Calculated properties

crystal	symmetry	case	theory	energy change on hydrolysis to give H2Se [eV per H₂O]
KCuSe	P6_3/mmc, No. 194	anion: Se	HSE06	0.84
Tl2Cu7Mg16Al7Se32	P-42m, No. 111	anion: Se	r2SCANh	-1.09
ordered CsGa0.5Al0.5Se2	C2, No. 5	anion: Se	r²SCAN	-0.69